{"formula": "initially clean Mo(100) with 5.1 F atoms added per nm²", "case": "recoil ejection of MoF from the surface, MoF with its shared ligands kicked outward normal to the surface, its Mo bonded to 9 surface Mo atoms and its F atoms making 1 bonds to surface Mo, Mo 1.48 Å under the uppermost atom, 0.79 nm², 0 K, one run at 7.331 eV recoil", "xc": "r2SCAN molecular dynamics", "normal component of the MoF kinetic energy after 186.34 fs [eV]": 0.59, "normal component of the MoF kinetic energy after 238.65 fs [eV]": 0.40}
{"formula": "*SiH2I2 → *SiHI2 + *H on NbSi2(10-12) (Si-terminated)", "xc": "RPBE//rev-vdW-DF2", "remark": "an adsorbate has partly split; the barrier may be far too high, as the top wasn't joined to the reactant; it probably has a faster way to split; no saddle, as the path falls straight to the products; further bonds break past the saddle", "forward barrier on the proposed reaction coordinate, measured from the adsorbed reactant [eV]": 0.31}
{"formula": "one hydrogen atom introduced into the amorphous Ru70Ta30 structure", "case": "in one cell, at the most stable site, with nearby atoms Ru 1.79, Ru 1.88, Ta 2.11, Ta 2.24 Å away", "xc": "DFT (r2SCAN)", "remark": "a learned potential made the glass", "QTAIM charge on H [e]": -0.34, "estimated hydrogen partial volume v_H [Å3]": 2.1, "max. displacement u_max of the host atoms (reached by Ta) [Å]": 0.13}
{"formula": "HfZrO4", "sg": "Pc", "case": "Ta on Hf's site, polar orthorhombic phase, Hf and Zr in alternate (001) planes, charge 0, spin 1/2, about C1 symmetry, nucleus: O with 1 Ta at 2.09 Å, 2 Zr at 2.14 to 2.25 Å and 1 Hf at 2.28 Å, 2.09 Å from the atom with the most spin", "xc": "DD-PBE0 on HSE06 geometries", "isotropic hyperfine interaction with the oxygen-17 nucleus [MHz]": 2.29, "axial component of the ¹⁷O hyperfine tensor, (A∥ − A_iso)/2 [MHz]": -2.45, "quadrupolar coupling constant χ of oxygen-17 [MHz]": -1.65, "Voronoi spin population of the atom [electrons]": 0.025}
{"formula": "non-crystalline In-Zn oxide of metal composition In:Zn = 1:3", "case": "O atom (neighbours Zn at 2.05 Å (which has 5 O), In at 2.13 Å (6 O), In at 2.14 Å (6 O), In at 2.28 Å (6 O); 2.55 Å from the defect) at an O vacancy holding one H (charge -1; as H on metal; the missing O was bonded to 1 In and 3 Zn; nearest metals Zn at 1.3 Å, In at 2.0 Å, Zn at 2.1 Å, Zn at 2.3 Å and Zn at 3.1 Å)", "xc": "r2SCAN ΔSCF", "remark": "not checked against measurements; a learned potential made the glass; it may ionize in a larger cell; metals trap two of the electrons, and in HSE06 such forms are almost never as stable as charge +1; without the cell's charged background, about 0.2 eV higher per unit of positive charge", "core-electron binding energy shift ΔCEBE of O 1s from the O mean in the defect-free film [eV]": -0.58}
{"formula": "a rearranged form of bare monoclinic ZrO2(001), after adsorbing 11.2 HCl per nm²", "case": "1.07 nm² cell", "xc": "HSE06//r2SCAN+rVV10", "remark": "a rebuilt layer, which a real surface needn't reach", "vacuum level offset between the modified and unmodified surfaces (modified minus unmodified), referenced to the bulk-like region of the slab [eV]": 1.21}
{"formula": "an O vacancy near the interface of HfO2 on GaAs(110)", "case": "4.2 Å into the amorphous HfO2 from interface 1, the upper (110) face of GaAs against HfO2, at a site bonded to 4 Hf", "xc": "hybrid DFT (HSE06)", "remark": "one site in one model; includes a wider rearrangement of the stack; this method missed its lab check", "effective correlation energy U_eff at charge state -1 [eV]": 0.40}
{"formula": "zinc blende gallium arsenide", "sg": "F-43m", "case": "point defect K_Ga", "xc": "DD-RSH-CAM", "remark": "a charge may not be stable; unreliable, as a larger cell changes the relaxation energy greatly", "relaxation energy E_rel (hole capture, initial charge -2) [eV]": 0.37}
{"formula": "a-InGaZnO (In:Ga:Zn = 2:3:1)", "case": "O atom (bonded to 2 In, 1 Ga and 1 Zn; 3.52 Å from the defect) at interstitial H (charge -1; as a hydroxyl; nearest metals Ga at 2.4 Å, Ga at 2.5 Å, In at 2.6 Å, Ga at 2.8 Å and In at 3.2 Å)", "xc": "DFT (r2SCAN)", "remark": "such values missed their lab check; a learned potential made the glass; the structure isn't a minimum in HSE06; metals trap two of the electrons, and in HSE06 such forms are almost never as stable as charge +1", "oxygen-17 quadrupolar coupling C_Q [MHz]": 2.15, "quadrupolar asymmetry": 0.82}
{"formula": "gaseous ZnMe(dmp)", "case": "name: (3-dimethylaminopropyl)(methyl)zinc", "xc": "binary-encounter-Bethe (BEB) theory on G0W0 levels//ωB97X-D3(BJ)", "remark": "this method missed its lab check", "peak electron-impact TICS [Å²]": 23.1}
{"formula": "boron nitride (BN)", "sg": "F-43m", "case": "point defect Fe_B, total magnetic moment 4 μB for q = +1 and 5 μB for q = 0, metastable configuration at q = +1", "xc": "HISS", "remark": "a lower electronic state was found; this method missed its lab check", "(+/0) charge transition level above the VBM [eV]": 0.53, "donor ionization energy (+/0) [eV]": 6.13}
{"formula": "amorphous Si3N4 with 4.3 NH2 and 4.3 NH per nm²", "case": "band of the rock of NH2 bonded to Si (mixed with the motion of the slab's own bonds; Si-N stretch of NH2 bonded to Si; the lower in wavenumber of 2 such; 4 modes per cell) at the reacting site before the step N-H* + HfCl4 → N-HfCl3* + HCl, 1.2 nm² cell", "xc": "DFT (PBEsol)", "remark": "not checked against measurements; one small patch, and a learned potential made the glass", "IR intensity per cell from the dynamic dipole normal to the surface [km/mol]": 40}
{"formula": "the gas-phase protolysis MoH2Cp2 + HBr → MoHCp2Br + H2", "xc": "ωB97M-V//ωB97X-D3(BJ)", "remark": "this method missed its lab check on transition metals' reaction enthalpies", "ΔrH(298 K) [kJ mol⁻¹]": -65.1, "reaction free energy ΔG at 100 °C and 1 bar [kJ mol⁻¹]": -55.8, "reaction free energy ΔG at 200 °C and 1 bar [kJ mol⁻¹]": -53.3, "reaction free energy ΔG at 300 °C and 1 bar [kJ mol⁻¹]": -51.0, "reaction free energy ΔG at 400 °C and 1 bar [kJ mol⁻¹]": -48.7}
{"formula": "interstitial Cu at the Σ7 (21-30) twin boundary in WC-type TaN", "case": "1 solute atom per 0.90 nm²", "xc": "RPBE", "remark": "not checked against measurements; it's nearly two separate defects in one place; the fracture surfaces are metastable; the cut leaves faces that lie above the crystal's plain ones", "Rice-Wang ΔW_sep per solute, most favorable free-surface site on either side of the fracture (< 0 embrittling) [eV]": -2.12}
{"formula": "o-Hf0.5Zr0.5O2(100) on a-SiO2", "case": "O vacancy with 2 La in place of Hf and Zr beside it (charge -2; 0.8 Å into the orthorhombic Hf0.5Zr0.5O2 from the interface; nearest its centre are La at 1.7 Å, O at 1.9 Å and La at 1.9 Å) in a stack", "xc": "PBEsol on HSE06 geometries", "remark": "atoms' shifts narrowly missed their lab check; one small model of the interface; the alloy is an ordered stand-in", "defect-induced O 1s BE shift in the initial-state approximation (one atom, 4.6 Å from the defect center) [eV]": -0.61}
{"formula": "HCOOH* → HCO* + OH* step on chd-precovered Ru(10-15) (1.2 chd nm⁻²)", "case": "1.69 nm² cell, chd: 1,3-cyclohexadiene", "xc": "rev-vdW-DF2", "r(C···O) of the scissile bond in the transition structure [Å]": 2.04, "imaginary frequency of the transition state (magnitude, rigid slab) [cm^-1]": 204, "net charge on the adsorbate at the saddle point (Bader partitioning) [e]": -0.74, "ZPE difference between transition state and initial state [eV]": -0.07}
{"formula": "non-crystalline Ga-Zn oxide of metal composition Ga:Zn = 2:1", "case": "O atom (bonded to 2 Ga and 2 Zn; 3.64 Å from the defect) at interstitial H (charge -1; as H on metal; nearest metals Ga at 1.6 Å, Zn at 2.1 Å, Zn at 2.8 Å, Ga at 2.9 Å and Zn at 3.5 Å)", "xc": "DFT (r2SCAN)", "remark": "not checked against measurements; a learned potential made the glass; usually not the lowest form at this charge; includes a lasting rearrangement of the glass; without the cell's charged background, about 0.2 eV higher per unit of positive charge; with the core hole its sign may differ", "initial-state chemical shift of the O 1s binding energy from its mean in the defect-free film [eV]": 0.14, "defect-induced initial-state shift in the O 1s binding energy of the same atom [eV]": -0.20}
{"formula": "Zn adatom at a close-packed W(110) step", "xc": "transition-state theory on PBEsol with r2SCAN+rVV10's prefactor", "remark": "the same calculation in r2SCAN+rVV10 missed its lab check on barriers", "interlayer mass-transport rate per path, hopping mechanism, downward, at 25 °C [s⁻¹]": 76000, "interlayer mass-transport rate per path, hopping mechanism, downward, at 100 °C [s⁻¹]": 2.4e+06, "interlayer mass-transport rate per path, hopping mechanism, downward, at 250 °C [s⁻¹]": 1.3e+08, "interlayer mass-transport rate per path, hopping mechanism, downward, at 400 °C [s⁻¹]": 1.1e+09}
{"formula": "titanium disilicide (TiSi2)", "sg": "Cmcm", "case": "point defect Re_Ti", "xc": "PBEsol on r2SCAN geometries", "remark": "not checked against measurements", "Re impurity formation energy, referenced to bulk Re and bulk Ti [eV]": 2.38}
{"formula": "monoclinic hafnium oxide", "case": "Ti_Hf–Lu_Hf center, charge 0, spin 1/2, about C1 symmetry, nucleus: O with 1 Ti at 2.08 Å and 2 Hf at 2.23 to 2.27 Å, with the most spin", "xc": "hybrid DFT (HSE06)", "isotropic hyperfine interaction with the oxygen-17 nucleus [MHz]": -48.9, "axial component of the ¹⁷O hyperfine tensor, (A∥ − A_iso)/2 [MHz]": -122, "quadrupolar coupling constant χ of oxygen-17 [MHz]": -13.8, "η_EFG": 0.25, "Voronoi spin population of the atom [electrons]": 0.826, "s-orbital spin population in the atom's PAW sphere [electrons]": 0.012}
{"formula": "germanium vacancy close to the Ge(001)/Al2O3 interface", "case": "interface 1: upper (001) face of Ge next to Al2O3, distance into Ge: 3.3 Å, site coordination: 4 Ge", "xc": "hybrid DFT (HSE06)", "remark": "one site in one model", "net spin magnetic moment in charge state -3 [μ_B]": 1, "closest Ge–Ge distance across the vacancy at charge -3 [Å]": 3.22, "maximum Hirshfeld spin moment on a single atom (Ge), charge state -3 [μ_B]": 0.17}
{"formula": "aqueous conversion of [Ce(C4H5O6)(H2O)6]³⁺ (dodecahedral, singlet, ligand bound by 1 alcohol O and 1 carboxyl O, protonated at alcohol O and carboxyl O ×2) to [Ce(C4H5O6)(H2O)7]³⁺ (tricapped trigonal prismatic, singlet, ligand bound by 1 alcohol O and 1 carboxyl O, protonated at alcohol O and carboxyl O ×2)", "case": "balanced by liquid water; ligand, in any protonation state: L-tartrate", "xc": "PBE0-D3(BJ)/SMD//B3LYP-D4 with no outer waters", "remark": "not checked against measurements", "ΔG°(25 °C) [kJ mol⁻¹]": 8.5}
{"formula": "Ta at the Σ13 (431)[-111] symmetric tilt grain boundary in fcc Cu", "case": "one solute atom per 0.98 nm²", "xc": "DFT (r2SCAN)", "remark": "not checked against measurements", "E(solute at its most stable site on either fracture surface) − E(solute on a substitutional site in bulk Cu) [eV]": -0.48}
{"formula": "Ga2O3 in the amorphous phase", "case": "O atom (bonded to 3 Ga; 2.92 Å from the defect) at interstitial H (charge +1; as a hydroxyl; nearest metals Ga at 2.4 Å, Ga at 2.4 Å, Ga at 2.6 Å, Ga at 2.7 Å and Ga at 3.4 Å)", "xc": "DFT (r2SCAN)", "remark": "such values missed their lab check; a learned potential made the glass", "oxygen-17 quadrupolar coupling C_Q [MHz]": 5.58, "quadrupolar asymmetry": 0.52}